DFT results

When a 2D form of WMoSeTe3 (Pmn2_1) (1 layer thick) is calculated with MVS, the hole mass (harmonic mean over directions) is 0.548 m_e.
We ran DFT-LDA on Ga3AlP2As2 (Amm2) and found that its theoretical widest gap near the Fermi level is 1.077 eV and its theoretical gap between filled and empty levels is 1.077 eV.